{"compound": "β-phase Si3N4(0001) with mixed surface termination, 6.0 NH2 plus 6.0 NH per nm²", "system": "etch step (*N)2(*NH)Si(NH2) + HBr(g) → (*N)2(*NH)SiBr + NH3(g) (HBr replacing NH2), 1.50 nm² cell", "method": "rev-vdW-DF2//r²SCAN+rVV10", "remark": "r2SCAN+rVV10 missed its lab check on barriers; a higher saddle may lie on the way; the saddle covers only a later part of the step; the saddle covers only part of the step", "reverse activation energy from the adsorbed products [eV]": 1.34}
{"compound": "gas-phase SiH2Cl2 activation by Ru(CO)4 through oxidative addition to yield Ru(SiH2Cl)Cl(CO)4", "method": "CCSD(T)//ωB97X-D3(BJ)", "remark": "the same calculation in ωB97M-V missed its lab check on transition metals' reaction enthalpies", "enthalpy of reaction at 298 K [kJ/mol]": -97.8}
{"compound": "gas-phase dissociative ionization e⁻ + BMe(NH3) → B(NH3) + CH3⁺ + 2 e⁻", "method": "CCSD(T)//ωB97X-D3(BJ)", "remark": "not checked against measurements", "thermochemical onset at 0 K [eV]": 13.48}
{"compound": "N occupying the oxygen site in a-InGaZnO4", "system": "at an O site originally bonded to Zn at 1.96 Å, In at 2.03 Å, In at 2.08 Å, Fermi level at the conduction band minimum, against ½N2 and ½O2", "method": "HSE", "remark": "a learned potential made the glass; not checked against measurements, and a related check on crystals missed; one site in one model", "E^f (q = +1) [eV]": 5.80, "E^f (q = -1) [eV]": 4.22}
{"compound": "amorphous In-Zn oxide (In:Zn = 1:1)", "system": "12 O atoms (those within 4 Å of the defect) at an O vacancy (charge +2; the missing O was bonded to 4 In; nearest metals In at 1.8 Å, In at 2.3 Å, In at 2.7 Å, In at 2.7 Å and In at 3.4 Å)", "method": "r²SCAN", "remark": "not checked against measurements; a learned potential made the glass; the structure isn't a minimum in HSE06; includes a lasting rearrangement of the glass; without the cell's charged background, about 0.2 eV higher per unit of positive charge", "average defect-induced change in the initial-state O 1s binding energy of the same atoms [eV]": -0.12}
{"compound": "gaseous Fe(iPr-amd)", "system": "name: (N,N'-diisopropylacetamidinato)iron", "method": "ωB97X-D3(BJ)", "remark": "a ground state's spin is unsure", "shortest centre–ligand Fe–N bond distance [Å]": 2.063, "longest Fe–N distance from the central atom to a ligand [Å]": 2.068, "N-Fe-N bond angle [deg]": 65}
{"compound": "Al-substituted polar orthorhombic ZrO2 with Al on 6.25% of cation sites, having compensating vacancies on 1.56% and uncompensated vacancies on 3.12% of its O sites", "system": "stress-free, one quasi-random Zr30Al2O61 cell, uniform polarization reversal with oxygen crossing the cation planes, through Pbcm", "method": "LDA", "remark": "the same calculation in r2SCAN+rVV10 missed its lab check; real films switch at far lower fields", "intrinsic coercive field from max. dE/dP along the path, forward switching [MV/cm]": 16.2, "theoretical intrinsic coercivity from the steepest slope of the polarization-reversal path, backward [MV/cm]": 12.6}
{"compound": "MoO2I adsorbed on O-precovered Mo(110) with 6.2 O atoms per nm²", "system": "1.12 nm² cell", "method": "optB88-vdW//rev-vdW-DF2", "remark": "the same calculation in rev-vdW-DF2 missed its lab check on clean surfaces; the layer rearranges into a higher form than its reference, and a lower one may exist", "adsorption energy E_ads (negative = bound) [eV]": -4.56}
{"compound": "reaction Mo((CH3)3CN)2(N(CH3)2)2(g) + 4 SiH3Cl(g) → MoSi2(s) + 2 CH3C(CH2)CH3(g) + 2 CH3NCH2(g) + 2 SiCl2(g) + 8 H2(g) + N2(g)", "method": "ωB97M(2) with measured sublimation enthalpies and rev-vdW-DF2's formation energy of the solid", "remark": "the same calculation in ωB97M-V missed its lab check", "reaction enthalpy at 298 K [eV]": 3.72}
{"compound": "α-In2Se3 homobilayer in the AcBbA BcCaB configuration with both tetrahedrally coordinated sides at the interface", "system": "at -4% biaxial strain, sites lettered from the bottom, anions in capitals", "method": "optB86b-vdW", "remark": "not checked against measurements; a layer's own planes slip at some shifts, so it may keep its form only by symmetry", "valence band maximum with respect to the top-surface vacuum level [eV]": -6.132, "energy of the conduction band bottom with the top-side vacuum level set to zero [eV]": -5.689}
{"compound": "gas-phase dissociative ionization e⁻ + Hf(OiPr)4 → Hf(OiPr)3 + OiPr⁺ (rearranged) + 2 e⁻", "method": "B2GP-PLYP-D3(BJ)//ωB97X-D3(BJ)", "remark": "not checked against measurements", "thermochemical onset at 0 K [eV]": 10.89}
{"compound": "Nb2N", "space_group": "P-31m", "system": "Co on N's site, the lowest of the inequivalent sites, rich limits set by the pure elements or spontaneous vacancies, ignoring other compounds", "method": "optB86b-vdW on r²SCAN geometries", "remark": "not checked against measurements", "defect formation energy of dissolved Co, Nb-rich chemical potentials, bulk Co reference [eV]": 2.42, "defect formation energy of dissolved Co, N-rich chemical potentials, bulk Co reference [eV]": 5.57}
{"compound": "unsupported 6-cation-layer HfO2 (101) slab cleaved from the tetragonal P42/nmc phase", "system": "indexed on a 3.6 × 3.6 × 5.2 Å cell, 1×2 cell, bare, doped with 2 La for Hf and 1 O vacancy per 89 Å² cell, dopants in the second cation layer", "method": "r²SCAN+rVV10", "remark": "not checked against measurements; the doped film is only metastable", "ECN_av(La)": 7.85, "average bond length d_avg at the La site [Å]": 2.436, "avg. La partial charge (Bader) [e]": 2.15, "closest La···La contact distance [Å]": 7.12, "shortest La–vacancy distance d(La–V_O) [Å]": 4.11, "mean change of the bond vectors well away from the dopants [Å]": 0.03}
{"compound": "OH-terminated SiO2(101) (α-cristobalite, single silanols, 4.9 OH nm⁻²)", "system": "etch step (*O)3Si(OH) + H2O(g) + NH3(g) → (*O)2Si(OH)2 + *OH + NH3(g) (H2O breaking the Si-O back bond, with NH3 as the proton's relay), 1.63 nm² cell", "method": "HSE06-D3(BJ)//r²SCAN+rVV10 with a ωB97M-V cluster correction", "remark": "r2SCAN+rVV10 missed its lab check on barriers", "activation energy from the adsorbed state [eV]": 1.14, "transition-state energy relative to the separated reactants [eV]": -0.09, "reverse activation energy relative to the adsorbed products [eV]": 0.24}
{"compound": "gas-phase oxygen atom transfer reaction MoI4 + N2O → MoOI4 + N2", "method": "PW6B95-D3(BJ)//ωB97X-D3(BJ)", "remark": "the same calculation in ωB97M-V missed its lab check on transition metals' reaction enthalpies", "enthalpy of reaction at 298 K [kJ/mol]": -229.6}
{"compound": "amorphous HfO2 with 6.7 OH per nm²", "system": "reaction Hf(NMe2)4 → HfC8H24N4(H)* (in which the surface's O-H bond parts, with what it took from the surface in brackets; Hf(NMe2)4 = tetrakis(dimethylamido)hafnium) at a full inhibitor layer of benzenethiol (bound by PhSH + OH* → C6H5S* + H2O; 4.2 per nm²), 1.19 nm² cell", "method": "r²SCAN+rVV10", "remark": "an unconfirmed saddle; one patch of a glass that a learned potential made; other bonds change too", "reacting N···H separation at the transition state [Å]": 1.42, "reacting O···H separation at the transition state [Å]": 1.16}